DFT results

With rev-vdW-DF2, we obtain for TiN(111) with 1 ML O on the next N sites, H on 1/3 of the O, and adsorbed O3 (adsorbed without dissociation, 1.08/nm²) (remark: an idealized termination; at best metastable, as a reacted form is lower in r2SCAN+rVV10; a bond of the surface opens) a closest bonding distance of adsorbate O to surface Ti of 1.93 Å.